DFT results

1. Ca1 O6 Sr1 Zr2 (space group Cmmm), constrained to the BaCaZr2O6 lattice: r²SCAN calculated bandgap 3.76 eV
2. Pt1 Se2, two-dimensional crystal: r²SCAN calculated bandgap 1.59 eV
3. SiGe3O8 (space group C2), -1% uniaxial strain along [010]: r²SCAN calculated bandgap 4.48 eV
4. NaNbO3 (space group R3c): HSE06@PBE calculated bandgap 4.69 eV [lab value: NaNbO3 (Pbcm): band gap = 3.26 eV]